CuAuAl2Se4 (I-4); PET-OMAD-S (machine-learned potential) (remark: doubtful: the cell and its end members may not have kept one structure); ΔH_mix relative to CuAlSe2 (I-42d) and AuAlSe2 (I-42d) 0.911 meV atom⁻¹